Simulation summary

- Si$_{3}$N$_{4}$(0001) (β phase) covered by NH$_{2}$ at 6.0 per nm² and NH at 6.0 per nm², etch step (*N)2(*NH)SiF + HCl(g) → (*N)(*NH)SiClF + *NH (HCl breaking the Si-N back bond (to *N)), 1.50 nm² cell: r2SCAN+rVV10 (remark: the saddle covers only a later part of the step) Si-Cl distance at the transition state (a bond that the reaction forms) 2.34 Å, N-H distance at the transition state (a bond that the reaction forms) 1.02 Å, Cl-H distance at the transition state (a bond that the reaction breaks) 3.45 Å, Si-N distance at the transition state (a bond that the reaction breaks) 2.58 Å, lower bound on the transition state's imaginary frequency 189 cm-1
- amorphous SiO$_{2}$ bearing 4.1 OH groups per square nanometer, Si atom (in Cl3Si2; bonded to 3 Cl and Si) of the adsorbed product of the step O-H* + (O)2Si(SiCl3)Cl* → (O)3Si(SiCl3)* + HCl (earlier: Si2Cl6 binds at O-H and loses Cl as HCl, then the grafted group loses Cl as HCl to another O-H; SiCl3 = trichlorosilyl), coverage 0.69 per nm²: r2SCAN ΔSCF on r2SCAN+rVV10 geometries (remark: not checked against measurements; one small patch, and a learned potential made the glass; the surface is metastable, as it has a lower form; the product may have lower forms) core-level Si 2p3/2 binding-energy shift (relative to Si bonded to 3 Cl and Si in gaseous Si2Cl6) -0.63 eV, initial-state part of the Si 2p3/2 shift (relative to Si bonded to 3 Cl and Si in gaseous Si2Cl6) -0.21 eV, final-state (screening) part of the Si 2p3/2 shift (relative to Si bonded to 3 Cl and Si in gaseous Si2Cl6) -0.42 eV
- ZrO$_{2}$ (P4$_{2}$/nmc), Cu at the Zr position: DD-RSH-CAM (remark: this charge state isn't settled) distance from the Cu atom to its nearest neighbour, O (charge +7) 1.79 Å, displacement of the Cu atom from the lattice site (charge +7) 1.03 Å, distance from the Cu atom to its nearest neighbour, O (charge +6) 1.81 Å, displacement of the Cu atom from the lattice site (charge +6) 0.89 Å, distance from the Cu atom to its nearest neighbour, O (charge -2) 1.97 Å, displacement of the Cu atom from the lattice site (charge -2) 0.27 Å
- a-InGaZnO$_{4}$ obtained at a quenching rate of 270 K ps⁻¹, Zn atom (with a share of the trapped electrons; neighbours O at 2.06, 2.10 and 2.24 Å; nearest metal Zn at 2.57 Å; 1.67 Å from the defect) at an O vacancy (charge 0; the missing O was bonded to 1 In and 2 Zn; nearest metals Zn at 1.7 Å, Zn at 1.7 Å, In at 2.5 Å, Ga at 3.6 Å and Zn at 3.6 Å): HSE06 on r2SCAN geometries (remark: such values missed their lab check; a learned potential made the glass) quadrupole coupling C_Q of ⁶⁷Zn 19.8 MHz, field-gradient asymmetry η 0.81
- lone Cu adatom on the Ru-alloyed Mo(110) surface, with Ru in 25% of top-layer sites: transition-state theory on RPBE with r2SCAN+rVV10's prefactor (remark: not checked against measurements; the added element's arrangement is assumed) rate per path of hopping in the easiest direction (25 °C) 2.3e+07 s⁻¹, rate per path of hopping in the easiest direction (100 °C) 2.2e+08 s⁻¹, rate per path of hopping in the easiest direction (250 °C) 2.9e+09 s⁻¹, rate per path of hopping in the easiest direction (400 °C) 1.2e+10 s⁻¹
- surface reaction CH$_{3}$NHC* → CH$_{3}$NC* + H* on the Si-terminated MnP-type RhSi(011) surface (axes b < a < c): harmonic transition-state theory on rev-vdW-DF2 (remark: this method missed its lab check on barriers) log10 of the forward rate constant in s⁻¹ (200 °C) 4.2, log10 of the forward rate constant in s⁻¹ (300 °C) 5.8, log10 of the forward rate constant in s⁻¹ (400 °C) 6.9, log10 of the backward rate constant in s⁻¹ (300 °C, per site at unit coverages) 4.2
- monoclinic HfO$_{2}$ (P2$_{1}$/c), Hg at the Hf position, net spin 1 μB at charge -3 and 0 μB at charge -4, in a metastable form at charge -4: DD-r2SCAN (remark: one charge is never the lowest (negative U); one vibration describes it poorly; such values missed their lab check) Huang Rhys factor (charge -3, from the geometry of charge -4) 130, effective phonon energy (charge -3, along the -3/-4 configuration coordinate) 14 meV, Huang Rhys factor (charge -4, from the geometry of charge -3) 72, effective phonon energy (charge -4, along the -3/-4 configuration coordinate) 19 meV
- BCl$_{3}$ on 1 ML fcc-site H preadsorbed on Ru(0001), coverage 0.99 per nm², intact: r2SCAN+rVV10 (remark: not checked against measurements) adsorption energy (negative if bound) -0.41 eV
- diamond cubic Si (Fd$\bar{3}$m), complex of a H interstitial defect and Se on a lattice site, charge +1, C3v symmetry: r²SCAN bond length H-Si (at the defect, 64-site cell, one k-point) 1.520 Å, net spin moment 0 μB
- O3 adsorbed on GaN(0001), with OH on three in four of the top Ga atoms and H2O on the rest, coverage 0.95 per nm², intact: ωB97M-V//r2SCAN+rVV10 (remark: not checked against measurements; the slab has an unscreened polarization field; the surface is metastable, as it has a lower form) adsorption energy (negative if bound) -0.22 eV
- thermal ALD Ir on Ir(211) (precursor: IrCp(CO)2, reactant: O$_{2}$), doses: 10 Pa for 2 s then 100 Pa for 10 s, with 5 s purges: a mean-field microkinetic model on r2SCAN+rVV10//rev-vdW-DF2 (worse than guessing on published processes) (remark: this model missed its lab check; every site acts as a step edge in the model; the precursor already loosens a ligand as it lands; the model has no sink for the precursor's carbon, so any that stays limits growth) lowest temperature of the ALD window (scanned from 50 to 400 °C) 400 °C
- amorphous Al2O3 with 7.2 OH per nm², Mo(CO)6 adsorbed on a full inhibitor layer of iodoethane (bound by EtI + H* → C2H5* + HI; 4.5 per nm²), less one molecule per cell,, 1.11 nm² cell: transition-state theory on r2SCAN+rVV10 (remark: not checked against measurements; one patch of a glass that a learned potential made; the slab has a lower form; with estimated vibrations) Arrhenius activation energy of molecular desorption (250 °C) 0.48 eV, log10 of the prefactor of molecular desorption in s⁻¹ (250 °C) 16.4, log10 of the rate constant of molecular desorption in s⁻¹ (150 °C) 10.7, log10 of the rate constant of molecular desorption in s⁻¹ (250 °C) 11.8, log10 of the rate constant of molecular desorption in s⁻¹ (350 °C) 12.5